With r2SCAN meta-GGA, we obtain for Ca2AgO6I in R3, No. 146 (uniaxial [1-100] strain of +4.5%, laterally clamped) (remark: without LO-TO splitting) a highest phonon wavenumber at q = 0 (without LO–TO splitting) of 666 cm^-1.
Calculations on Rb2KAlF6 in P-3m1, No. 164 with HSE06 hybrid DFT (remark: without LO-TO splitting) yield a highest phonon wavenumber at q = 0 (without LO–TO splitting) of 584 cm^-1.
With r2SCAN meta-GGA, we obtain for CaLaAsTe in R3m (remark: without LO-TO splitting) a highest phonon wavenumber at q = 0 (without LO–TO splitting) of 203 cm^-1.
Calculations on GaNbO4 in F-43m, No. 216 with WC (remark: without LO-TO splitting) yield a highest phonon wavenumber at q = 0 (without LO–TO splitting) of 1006 cm^-1.
Calculations on W6GeSi2 in P-62m with PET-OMat-S (machine-learned potential) (remark: without LO-TO splitting) yield a highest phonon wavenumber at q = 0 (without LO–TO splitting) of 367 cm^-1.
Calculations on SrTiF6 in R-3m, No. 166 (-2.25% (0001) biaxial strain) with r2SCAN meta-GGA (remark: without LO-TO splitting) yield a highest phonon wavenumber at q = 0 (without LO–TO splitting) of 649 cm^-1.
Calculations on Cu3AgCl4 in I-42m with PBEsol+D3 (remark: without LO-TO splitting) yield a highest phonon wavenumber at q = 0 (without LO–TO splitting) of 277 cm^-1.
Calculations on V6C5 in C2/m, No. 12 (at the lattice parameters of Nb6C5) with DFT (PBEsol) (remark: without LO-TO splitting) yield a highest phonon wavenumber at q = 0 (without LO–TO splitting) of 726 cm^-1.
With PET-MAD-S 1.6 (machine-learned potential), we obtain for Al2TeSe4 in I4/m (remark: without LO-TO splitting) a highest phonon wavenumber at q = 0 (without LO–TO splitting) of 419 cm^-1.
Calculations on ordered Mo0.25W0.75 in Immm, No. 71 (+1% (010) biaxial strain) with r2SCAN meta-GGA (remark: without LO-TO splitting) yield a highest phonon wavenumber at q = 0 (without LO–TO splitting) of 250 cm^-1.
With r²SCAN+D3(BJ), we obtain for Sr2GaAl in R3m (remark: doubtful: differences from other cells or methods may come from unequal k-meshes, smearings or other settings; without LO-TO splitting) a highest phonon wavenumber at q = 0 (without LO–TO splitting) of 316 cm^-1.
With r²SCAN+rVV10, we obtain for GeZr2S3Se3 in P3m1, No. 156 (-0.75% (10-10) biaxial strain) (remark: without LO-TO splitting) a highest phonon wavenumber at q = 0 (without LO–TO splitting) of 345 cm^-1.
Calculations on PdMgF6 in R-3, No. 148 with PET-OMAD-S (machine-learned potential) (remark: without LO-TO splitting) yield a highest phonon wavenumber at q = 0 (without LO–TO splitting) of 589 cm^-1.
Calculations on LaCu2Ag3 in P6/mmm, No. 191 with DFT (PBEsol) (remark: without LO-TO splitting) yield a highest phonon wavenumber at q = 0 (without LO–TO splitting) of 240 cm^-1.
With DFT (PBEsol), we obtain for Na2MoO2S2 in C2/c, No. 15 (remark: without LO-TO splitting) a highest phonon wavenumber at q = 0 (without LO–TO splitting) of 880 cm^-1.
With r2SCAN meta-GGA, we obtain for Mg2Hg2SSe3 in P3m1 (-3% biaxial strain in the (10-10) plane) (remark: without LO-TO splitting) a highest phonon wavenumber at q = 0 (without LO–TO splitting) of 357 cm^-1.